Simulation summary

crystal; space group; theory; result
SrGaGe3; P2_1/m; DFT (r2SCAN); (ρλ)_max (worst transport axis) 37.9 ×10⁻¹⁶ Ω m²
MoRu3; Imm2; DFT (r2SCAN); (ρλ)_max (worst transport axis) 7.45 ×10⁻¹⁶ Ω m²
W3Mo2Cr; Cmmm; DFT (r2SCAN); "(ρλ)_max (worst transport axis) 11.0 ×10⁻¹⁶ Ω m²; degree of spin polarization of the current -15 %"
Pt3Sn2Ge2; C2/m; DFT (r2SCAN); (ρλ)_max (worst transport axis) 24.3 ×10⁻¹⁶ Ω m²